C10H9N3OS (P-1); r²SCAN+rVV10 shifted to the HSE06 gap; static refractive index n(0) 1.87; high-frequency relative permittivity 3.51; n at 589 nm 1.95; double refraction at long wavelengths 0.543; double refraction for 589 nm light 0.641; Abbe number Vd 14
Sr3As14 (P21/c); r²SCAN+rVV10 shifted to the HSE06 gap; static refractive index n(0) 3.35; high-frequency relative permittivity 11.2; n at 589 nm 4.40; double refraction at long wavelengths 0.182; double refraction for 589 nm light 0.352; direct absorption edge (α = 1 μm⁻¹) 1.82 eV
monoclinic RbNp(SO4)2 (P21/c); r²SCAN shifted to the HSE06 gap; static refractive index n(0) 1.65; high-frequency relative permittivity 2.72; n at 589 nm 1.66; double refraction at long wavelengths 0.021; double refraction for 589 nm light 0.022; Abbe number Vd 70
trigonal Cs2Pb2Si2O7 (P-3m1); r²SCAN shifted to the HSE06 gap; static refractive index n(0) 1.85; high-frequency relative permittivity 3.42; n at 589 nm 1.90; double refraction at long wavelengths 0.055; double refraction for 589 nm light 0.068; Abbe number Vd 26
LiUO2(BO3) (P21/c); r²SCAN shifted to the HSE06 gap; static refractive index n(0) 1.84; high-frequency relative permittivity 3.40; n at 589 nm 1.89; double refraction at long wavelengths 0.044; double refraction for 589 nm light 0.052; Abbe number Vd 25
cubic rubidium sodium protactinium sulfide RbNa3Pa4S12 (Im-3); r²SCAN+rVV10 shifted to the HSE06 gap; static refractive index n(0) 2.57; high-frequency relative permittivity 6.61; n at 589 nm 2.93; direct absorption edge (α = 1 μm⁻¹) 2.72 eV; calculated E_onset − Eg 0.02 eV; direct absorption edge (α = 10 μm⁻¹) 2.74 eV
C9H6AuClN3PS3 (P-1); r²SCAN+rVV10 shifted to the HSE06 gap; static refractive index n(0) 1.95; high-frequency relative permittivity 3.81; n at 589 nm 2.01; double refraction at long wavelengths 0.250; double refraction for 589 nm light 0.265; Abbe number Vd 21
triclinic zirconium vanadium oxide Zr11VO24 (P1); r²SCAN+U shifted to the HSE06 gap; static refractive index n(0) 2.09; high-frequency relative permittivity 4.38; n at 589 nm 2.13; double refraction at long wavelengths 0.062; double refraction for 589 nm light 0.067; Abbe number Vd 40
Cu2RhTeO6 (P-1); r²SCAN shifted to the HSE06 gap; static refractive index n(0) 2.64; high-frequency relative permittivity 6.96; n at 589 nm 2.42; double refraction at long wavelengths 0.519; double refraction for 589 nm light 0.549; direct absorption edge (α = 1 μm⁻¹) 1.48 eV
Rb2SnI2Br4 (I4/mmm); r²SCAN+rVV10 shifted to the HSE06 gap; static refractive index n(0) 1.97; high-frequency relative permittivity 3.89; n at 589 nm 2.20; double refraction at long wavelengths 0.102; double refraction for 589 nm light 0.267; direct absorption edge (α = 1 μm⁻¹) 2.07 eV
orthorhombic cesium rubidium strontium chloride CsRb2SrCl5 (Immm); r²SCAN+rVV10 shifted to the HSE06 gap; static refractive index n(0) 1.56; high-frequency relative permittivity 2.44; n at 589 nm 1.58; double refraction at long wavelengths 0.012; double refraction for 589 nm light 0.013; Abbe number Vd 48
SrGdAl3O7 (Cmm2); r²SCAN shifted to the HSE06 gap; static refractive index n(0) 1.71; high-frequency relative permittivity 2.93; n at 589 nm 1.73; double refraction at long wavelengths 0.027; double refraction for 589 nm light 0.028; Abbe number Vd 59